Computed values

According to r²SCAN, Nb2AuZn (space group P2_1/m, No. 11) has a Drude plasma energy ħΩ_p of 3.24 eV, a root-mean-square Fermi velocity of 2.80 ×10⁵ m/s, a λ × ρ0 of 15.0 ×10⁻¹⁶ Ω m², a minimum plasma energy ħω_p of 3.10 eV, a maximum plasma frequency of 3.34 eV and a ρλ along the most favorable axis of 13.8 ×10⁻¹⁶ Ω m².
At the r²SCAN level, Mo4InGaC2 (space group P-6m2, No. 187) shows a Drude plasma energy ħΩ_p of 4.70 eV, a root-mean-square Fermi velocity of 4.47 ×10⁵ m/s, a λ × ρ0 of 10.6 ×10⁻¹⁶ Ω m², a minimum plasma energy ħω_p of 1.79 eV, a maximum plasma frequency of 5.61 eV and a ρλ along the most favorable axis of 7.52 ×10⁻¹⁶ Ω m².
According to r²SCAN, La2NiPt3Ga4 (space group P-4m2, No. 115) has a Drude plasma energy ħΩ_p of 4.12 eV, a root-mean-square Fermi velocity of 4.26 ×10⁵ m/s, a λ × ρ0 of 13.2 ×10⁻¹⁶ Ω m², a minimum plasma energy ħω_p of 2.34 eV, a maximum plasma frequency of 4.77 eV and a ρλ along the most favorable axis of 9.93 ×10⁻¹⁶ Ω m².
According to r²SCAN, BaSrPd2As4 (space group Amm2, No. 38) has a Drude plasma energy ħΩ_p of 4.07 eV, a root-mean-square Fermi velocity of 6.91 ×10⁵ m/s, a λ × ρ0 of 21.9 ×10⁻¹⁶ Ω m², a minimum plasma energy ħω_p of 2.24 eV, a maximum plasma frequency of 5.16 eV and a ρλ along the most favorable axis of 15.1 ×10⁻¹⁶ Ω m².
According to r²SCAN, Sc2PdAl6 (space group P-3m1, No. 164) has a Drude plasma energy ħΩ_p of 4.32 eV, a root-mean-square Fermi velocity of 5.25 ×10⁵ m/s, a λ × ρ0 of 15.1 ×10⁻¹⁶ Ω m², a minimum plasma energy ħω_p of 4.26 eV, a maximum plasma frequency of 4.34 eV and a ρλ along the most favorable axis of 13.5 ×10⁻¹⁶ Ω m².
At the r²SCAN level, SrAu4In5 (space group C2/m, No. 12) shows a Drude plasma energy ħΩ_p of 4.46 eV, a root-mean-square Fermi velocity of 8.17 ×10⁵ m/s, a λ × ρ0 of 21.4 ×10⁻¹⁶ Ω m², a minimum plasma energy ħω_p of 3.18 eV, a maximum plasma frequency of 5.12 eV and a ρλ along the most favorable axis of 16.1 ×10⁻¹⁶ Ω m².
At the r²SCAN level, SrRh3B2 (space group P6/mmm, No. 191) shows a Drude plasma energy ħΩ_p of 3.65 eV, a root-mean-square Fermi velocity of 5.70 ×10⁵ m/s, a λ × ρ0 of 22.4 ×10⁻¹⁶ Ω m², a minimum plasma energy ħω_p of 3.20 eV, a maximum plasma frequency of 4.41 eV and a ρλ along the most favorable axis of 15.6 ×10⁻¹⁶ Ω m².
According to r²SCAN, Ca3Zr2TaN6 (space group C2/m, No. 12) has a Drude plasma energy ħΩ_p of 3.65 eV, a root-mean-square Fermi velocity of 6.51 ×10⁵ m/s, a λ × ρ0 of 24.4 ×10⁻¹⁶ Ω m², a minimum plasma energy ħω_p of 3.51 eV, a maximum plasma frequency of 3.84 eV and a ρλ along the most favorable axis of 22.1 ×10⁻¹⁶ Ω m².
According to r²SCAN, Sc5BS4 (space group I4/m, No. 87) has a Drude plasma energy ħΩ_p of 4.11 eV, a root-mean-square Fermi velocity of 6.10 ×10⁵ m/s, a λ × ρ0 of 18.0 ×10⁻¹⁶ Ω m², a minimum plasma energy ħω_p of 3.90 eV, a maximum plasma frequency of 4.49 eV and a ρλ along the most favorable axis of 15.4 ×10⁻¹⁶ Ω m².
At the r²SCAN level, Sc4RuZn3 (space group P4/mmm) shows a Drude plasma energy ħΩ_p of 4.63 eV, a root-mean-square Fermi velocity of 4.94 ×10⁵ m/s, a λ × ρ0 of 11.9 ×10⁻¹⁶ Ω m², a minimum plasma energy ħω_p of 4.57 eV, a maximum plasma frequency of 4.76 eV and a ρλ along the most favorable axis of 11.5 ×10⁻¹⁶ Ω m².
According to r²SCAN, Zr2PdPt5 (space group Pbam, No. 55) has a Drude plasma energy ħΩ_p of 2.38 eV, a root-mean-square Fermi velocity of 5.17 ×10⁵ m/s, a λ × ρ0 of 57.2 ×10⁻¹⁶ Ω m², a minimum plasma energy ħω_p of 2.36 eV, a maximum plasma frequency of 2.42 eV and a ρλ along the most favorable axis of 55.0 ×10⁻¹⁶ Ω m².
According to r²SCAN, AgAu6Al (space group P4/mmm, No. 123) has a Drude plasma energy ħΩ_p of 7.52 eV, a root-mean-square Fermi velocity of 11.2 ×10⁵ m/s, a λ × ρ0 of 10.0 ×10⁻¹⁶ Ω m², a minimum plasma energy ħω_p of 7.51 eV, a maximum plasma frequency of 7.54 eV and a ρλ along the most favorable axis of 9.64 ×10⁻¹⁶ Ω m².
According to r²SCAN, LaIr2B2N (space group I4/mmm, No. 139) has a Drude plasma energy ħΩ_p of 3.63 eV, a root-mean-square Fermi velocity of 6.26 ×10⁵ m/s, a λ × ρ0 of 25.6 ×10⁻¹⁶ Ω m², a minimum plasma energy ħω_p of 3.53 eV, a maximum plasma frequency of 3.82 eV and a ρλ along the most favorable axis of 23.9 ×10⁻¹⁶ Ω m².
At the r²SCAN level, Mo2Fe (space group I4/mcm, No. 140) shows a Drude plasma energy ħΩ_p of 3.06 eV, a root-mean-square Fermi velocity of 2.13 ×10⁵ m/s, a λ × ρ0 of 12.3 ×10⁻¹⁶ Ω m², a minimum plasma energy ħω_p of 2.95 eV, a maximum plasma frequency of 3.11 eV and a ρλ along the most favorable axis of 12.2 ×10⁻¹⁶ Ω m².
According to r²SCAN, Pt4InB (space group C2/c, No. 15) has a Drude plasma energy ħΩ_p of 5.06 eV, a root-mean-square Fermi velocity of 6.59 ×10⁵ m/s, a λ × ρ0 of 13.3 ×10⁻¹⁶ Ω m², a minimum plasma energy ħω_p of 4.85 eV, a maximum plasma frequency of 5.33 eV and a ρλ along the most favorable axis of 12.2 ×10⁻¹⁶ Ω m².
At the r²SCAN level, BaPdCuSn2 (space group I-4m2, No. 119) shows a Drude plasma energy ħΩ_p of 4.66 eV, a root-mean-square Fermi velocity of 6.34 ×10⁵ m/s, a λ × ρ0 of 15.6 ×10⁻¹⁶ Ω m², a minimum plasma energy ħω_p of 4.57 eV, a maximum plasma frequency of 4.83 eV and a ρλ along the most favorable axis of 15.1 ×10⁻¹⁶ Ω m².
According to r²SCAN, Sr2MgSn6 (space group P-3m1, No. 164) has a Drude plasma energy ħΩ_p of 4.91 eV, a root-mean-square Fermi velocity of 7.99 ×10⁵ m/s, a λ × ρ0 of 17.5 ×10⁻¹⁶ Ω m², a minimum plasma energy ħω_p of 3.29 eV, a maximum plasma frequency of 5.54 eV and a ρλ along the most favorable axis of 14.0 ×10⁻¹⁶ Ω m².
According to r²SCAN+rVV10, YSc2Sb (space group Cmcm, No. 63) has a Drude plasma energy ħΩ_p of 1.07 eV, a root-mean-square Fermi velocity of 1.44 ×10⁵ m/s, a λ × ρ0 of 68.8 ×10⁻¹⁶ Ω m², a minimum plasma energy ħω_p of 0.91 eV, a maximum plasma frequency of 1.20 eV and a ρλ along the most favorable axis of 58.5 ×10⁻¹⁶ Ω m².
At the r²SCAN level, RuRh9Pt2 (space group P4/mmm, No. 123) shows a Drude plasma energy ħΩ_p of 7.05 eV, a root-mean-square Fermi velocity of 4.54 ×10⁵ m/s, a λ × ρ0 of 4.83 ×10⁻¹⁶ Ω m², a minimum plasma energy ħω_p of 6.21 eV, a maximum plasma frequency of 7.44 eV and a ρλ along the most favorable axis of 4.41 ×10⁻¹⁶ Ω m².
According to r²SCAN, Zr2Pd9In (space group I4mm, No. 107) has a Drude plasma energy ħΩ_p of 3.10 eV, a root-mean-square Fermi velocity of 3.73 ×10⁵ m/s, a λ × ρ0 of 23.0 ×10⁻¹⁶ Ω m², a minimum plasma energy ħω_p of 2.84 eV, a maximum plasma frequency of 3.22 eV and a ρλ along the most favorable axis of 19.5 ×10⁻¹⁶ Ω m².
According to r²SCAN, FePd6Al (space group Cmmm, No. 65) has a Drude plasma energy ħΩ_p of 4.28 eV, a root-mean-square Fermi velocity of 4.78 ×10⁵ m/s, a λ × ρ0 of 15.5 ×10⁻¹⁶ Ω m², a minimum plasma energy ħω_p of 4.14 eV, a maximum plasma frequency of 4.50 eV and a ρλ along the most favorable axis of 13.6 ×10⁻¹⁶ Ω m².
According to r²SCAN, Pd5PtCu6 (space group C2/m, No. 12) has a Drude plasma energy ħΩ_p of 6.08 eV, a root-mean-square Fermi velocity of 6.46 ×10⁵ m/s, a λ × ρ0 of 9.35 ×10⁻¹⁶ Ω m², a minimum plasma energy ħω_p of 5.32 eV, a maximum plasma frequency of 6.45 eV and a ρλ along the most favorable axis of 8.05 ×10⁻¹⁶ Ω m².
At the r²SCAN level, CaBe13 (space group Fm-3c, No. 226) shows a Drude plasma energy ħΩ_p of 3.05 eV, a root-mean-square Fermi velocity of 5.70 ×10⁵ m/s and a λ × ρ0 of 31.3 ×10⁻¹⁶ Ω m².
At the r²SCAN level, CuAu2 (space group C2/m, No. 12) shows a Drude plasma energy ħΩ_p of 7.81 eV, a root-mean-square Fermi velocity of 11.5 ×10⁵ m/s, a λ × ρ0 of 9.55 ×10⁻¹⁶ Ω m², a minimum plasma energy ħω_p of 7.64 eV, a maximum plasma frequency of 8.11 eV and a ρλ along the most favorable axis of 9.09 ×10⁻¹⁶ Ω m².
At the r²SCAN level, La6NiRhIr2 (space group R3) shows a Drude plasma energy ħΩ_p of 2.30 eV, a root-mean-square Fermi velocity of 2.82 ×10⁵ m/s, a λ × ρ0 of 28.1 ×10⁻¹⁶ Ω m², a minimum plasma energy ħω_p of 2.25 eV, a maximum plasma frequency of 2.40 eV and a ρλ along the most favorable axis of 26.9 ×10⁻¹⁶ Ω m².
According to r²SCAN, Cr8Fe (space group I4/mmm, No. 139) has a Drude plasma energy ħΩ_p of 1.54 eV, a root-mean-square Fermi velocity of 2.63 ×10⁵ m/s, a λ × ρ0 of 76.4 ×10⁻¹⁶ Ω m², a minimum plasma energy ħω_p of 1.43 eV, a maximum plasma frequency of 1.73 eV and a ρλ along the most favorable axis of 48.3 ×10⁻¹⁶ Ω m².
According to r²SCAN, Mg2PdCu (space group P4/mmm) has a Drude plasma energy ħΩ_p of 7.80 eV, a root-mean-square Fermi velocity of 10.4 ×10⁵ m/s, a λ × ρ0 of 8.61 ×10⁻¹⁶ Ω m², a minimum plasma energy ħω_p of 7.72 eV, a maximum plasma frequency of 7.84 eV and a ρλ along the most favorable axis of 8.31 ×10⁻¹⁶ Ω m².
According to r²SCAN, Gd (elemental gadolinium) (space group Fm-3m, No. 225) has a Drude plasma energy ħΩ_p of 2.80 eV, a root-mean-square Fermi velocity of 3.34 ×10⁵ m/s and a λ × ρ0 of 22.4 ×10⁻¹⁶ Ω m².
At the r²SCAN level, Ti8PtSn2 (space group C2/m) shows a Drude plasma energy ħΩ_p of 1.72 eV, a root-mean-square Fermi velocity of 1.50 ×10⁵ m/s, a λ × ρ0 of 27.5 ×10⁻¹⁶ Ω m², a minimum plasma energy ħω_p of 1.62 eV, a maximum plasma frequency of 1.83 eV and a ρλ along the most favorable axis of 26.0 ×10⁻¹⁶ Ω m².
According to r²SCAN, La4Ir2Ge (space group I-42d) has a Drude plasma energy ħΩ_p of 1.47 eV, a root-mean-square Fermi velocity of 1.71 ×10⁵ m/s, a λ × ρ0 of 42.2 ×10⁻¹⁶ Ω m², a minimum plasma energy ħω_p of 1.28 eV, a maximum plasma frequency of 1.55 eV and a ρλ along the most favorable axis of 37.7 ×10⁻¹⁶ Ω m².
According to r²SCAN, CuHfSn2S5 (space group Cmc21) has a Drude plasma energy ħΩ_p of 1.54 eV, a root-mean-square Fermi velocity of 2.09 ×10⁵ m/s, a λ × ρ0 of 48.0 ×10⁻¹⁶ Ω m², a minimum plasma energy ħω_p of 0.88 eV, a maximum plasma frequency of 2.30 eV and a ρλ along the most favorable axis of 23.6 ×10⁻¹⁶ Ω m².
At the r²SCAN level, Y3Ag (space group P4/mmm) shows a Drude plasma energy ħΩ_p of 3.00 eV, a root-mean-square Fermi velocity of 3.29 ×10⁵ m/s, a λ × ρ0 of 22.0 ×10⁻¹⁶ Ω m², a minimum plasma energy ħω_p of 2.12 eV, a maximum plasma frequency of 3.35 eV and a ρλ along the most favorable axis of 18.2 ×10⁻¹⁶ Ω m².